[r2SCAN meta-GGA] BaYMn4P4 (P4/mmm): average DOS within approximately ±0.2 eV of the Fermi level = 0.393 states/eV per atom, spin polarization around the Fermi energy = -2.16 %, largest local spin magnetic moment μ_spin = 2.156 Bohr magnetons
[DFT (PBEsol)] Zn2ZrHf5O2 (Amm2): average DOS within approximately ±0.2 eV of the Fermi level = 0.635 states/eV per atom
[HSE12s] Hf5C4O (R-3m): average DOS within approximately ±0.2 eV of the Fermi level = 0.235 states/eV per atom
[r2SCAN meta-GGA] CoLi7 (Fm-3m) (remark: not the ground state): average DOS within approximately ±0.2 eV of the Fermi level = 0.401 states/eV per atom, spin polarization around the Fermi energy = -6.54 %, largest local spin magnetic moment μ_spin = 2.043 Bohr magnetons
[DFT (PBEsol)] Zn6AuRuSr2 (C2/m): average DOS within approximately ±0.2 eV of the Fermi level = 0.439 states/eV per atom
[rev-vdW-DF2] NiCo4Ti (F-43m): average DOS within approximately ±0.2 eV of the Fermi level = 1.614 states/eV per atom, spin polarization around the Fermi energy = -69.70 %, largest local spin magnetic moment μ_spin = 1.300 Bohr magnetons
[r2SCAN meta-GGA] ZnSr2Ba2 (I4/mmm), +2.25% uniaxial strain along [100]: average DOS within approximately ±0.2 eV of the Fermi level = 1.171 states/eV per atom, E_strain = 1.681 meV atom⁻¹, uniaxial stress (tension positive) = 0.501 GPa
[LAK] FeCoPdNi (P2/m), +1% biaxial strain in the (001) plane: average DOS within approximately ±0.2 eV of the Fermi level = 0.558 states/eV per atom, Fermi-surface average of v_F = 4.279 10⁵ m/s, spin polarization around the Fermi energy = -55.39 %, largest local spin magnetic moment μ_spin = 3.151 Bohr magnetons
[HSE12s+SOC] Hf2Ge (I4/mcm), +1% uniaxial strain along [001] (remark: doubtful): average DOS within approximately ±0.2 eV of the Fermi level = 0.371 states/eV per atom
[MN15-L] Fe2NbMg (Fm-3m): average DOS within approximately ±0.2 eV of the Fermi level = 0.805 states/eV per atom, Fermi-surface average of v_F = 2.386 10⁵ m/s, spin polarization around the Fermi energy = -36.87 %, largest local spin magnetic moment μ_spin = 3.223 Bohr magnetons
[DFT (PBEsol)] Y5C (R-3m), -1.2% uniaxial strain along [1-100]: average DOS within approximately ±0.2 eV of the Fermi level = 1.042 states/eV per atom, E_strain = 1.171 meV atom⁻¹, uniaxial stress (tension positive) = -1.074 GPa
[r2SCAN meta-GGA] Co3Ru6Mo (P3m1), +2% biaxial strain in the (10-10) plane: average DOS within approximately ±0.2 eV of the Fermi level = 0.885 states/eV per atom, spin polarization around the Fermi energy = -20.57 %, largest local spin magnetic moment μ_spin = 1.987 Bohr magnetons, E_strain = 14.67 meV atom⁻¹, half-trace of the in-plane stress tensor (compression negative) = 8.705 GPa
[DFT (PBEsol)] Al5PdCo2Ir2 (C2/m): average DOS within approximately ±0.2 eV of the Fermi level = 0.413 states/eV per atom, spin polarization around the Fermi energy = 7.61 %, largest local spin magnetic moment μ_spin = 0.537 Bohr magnetons
[EV93] Sn3PdRh2La2 (Amm2): average DOS within approximately ±0.2 eV of the Fermi level = 0.637 states/eV per atom
[AM05] Hg2PdTa (P4/mmm), on the lattice of ZrPdHg2: average DOS within approximately ±0.2 eV of the Fermi level = 1.058 states/eV per atom
[PBEsol+SOC] Cu4Ge (P4/nbm) (remark: doubtful: it relaxed to a cell whose proportions differ from the given one's by over 8%): average DOS within approximately ±0.2 eV of the Fermi level = 0.254 states/eV per atom
[PBEsol+SOC] InZnCe (P6_3/mmc): average DOS within approximately ±0.2 eV of the Fermi level = 2.397 states/eV per atom, largest local spin magnetic moment μ_spin = 0.592 Bohr magnetons, largest magnitude of the atomic orbital moment μ_L = 0.392 Bohr magnetons
[vdW-DF] Mo4Al2Nb3 (P-3m1), -3% uniaxial strain along [1-100]: average DOS within approximately ±0.2 eV of the Fermi level = 0.638 states/eV per atom
[r2SCAN meta-GGA] Rh2Ru2WNb (Imm2), on the lattice of NbWRu2Co2: average DOS within approximately ±0.2 eV of the Fermi level = 1.098 states/eV per atom
[DFT (PBEsol)] AgMg2O6Cl (R3): average DOS within approximately ±0.2 eV of the Fermi level = 0.892 states/eV per atom
[r2SCAN meta-GGA] Sc4AsTeSeS (P2/m) (remark: doubtful): average DOS within approximately ±0.2 eV of the Fermi level = 0.485 states/eV per atom
[DFT-LDA] Ag3Ti2 (P4/nmm): average DOS within approximately ±0.2 eV of the Fermi level = 0.635 states/eV per atom, spin polarization around the Fermi energy = 4.39 %, largest local spin magnetic moment μ_spin = 0.429 Bohr magnetons
[HSE06 hybrid DFT] CoSn (Pm-3m), on the lattice of CoAl: average DOS within approximately ±0.2 eV of the Fermi level = 0.446 states/eV per atom, elastic tensor component C11 = 526.3 GPa, elastic tensor component C12 = 557.3 GPa, elastic tensor component C44 = 164.0 GPa
[DFT-LDA] Ga4MgSr (P-6m2): average DOS within approximately ±0.2 eV of the Fermi level = 0.254 states/eV per atom
[DFT (PBEsol)] L12 Ir3Ti (Pm-3m), at 6 GPa: average DOS within approximately ±0.2 eV of the Fermi level = 0.662 states/eV per atom, Fermi-surface average of v_F = 5.005 10⁵ m/s
[DFT (PBEsol)] ZnNi2RhSc4 (R-3m): average DOS within approximately ±0.2 eV of the Fermi level = 0.639 states/eV per atom, isotropic shear modulus μ (Hill approximation) = 50.08 GPa, Hill-averaged Young's modulus = 131.2 GPa, elastic tensor component C11 = 181.5 GPa, elastic tensor component C12 = 85.61 GPa, elastic tensor component C13 = 79.14 GPa
[WC] Ni3Co5 (Cmmm): average DOS within approximately ±0.2 eV of the Fermi level = 1.090 states/eV per atom, spin polarization around the Fermi energy = -72.08 %, largest local spin magnetic moment μ_spin = 1.719 Bohr magnetons
[OFR2] Os2YGeP (I4mm): average DOS within approximately ±0.2 eV of the Fermi level = 0.364 states/eV per atom
[DFT-LDA] W2As2Se (R-3m): average DOS within approximately ±0.2 eV of the Fermi level = 0.463 states/eV per atom
[DFT (PBEsol)] Ga2Cu2La (P4/nmm), on the lattice of LaRh2Ga2: average DOS within approximately ±0.2 eV of the Fermi level = 0.656 states/eV per atom
[DFT-LDA] Al4Se3S2 (C2/m), on the lattice of In4Se3S2: average DOS within approximately ±0.2 eV of the Fermi level = 0.288 states/eV per atom
[DFT (PBEsol)] TaNb2MoC4 (Cm), +3.6% shear strain between [100] and [010]: average DOS within approximately ±0.2 eV of the Fermi level = 0.310 states/eV per atom, E_strain = 11.94 meV atom⁻¹, shear stress = 9.772 GPa